Computed values

InGaZnO4 in the amorphous state, O atom (bonded to 3 In and 1 Ga; to 2 In and 1 Ga without the defect; 3.98 Å from the defect) at an O vacancy (charge +2; the missing O was bonded to 1 Ga and 2 Zn; nearest metals Zn at 2.2 Å, Ga at 2.5 Å, Zn at 2.8 Å, Ga at 3.1 Å and Ga at 3.5 Å) by LAK on r²SCAN geometries (remark: such values missed their lab check; a learned potential made the glass) => quadrupole coupling C_Q of ¹⁷O 2.28 MHz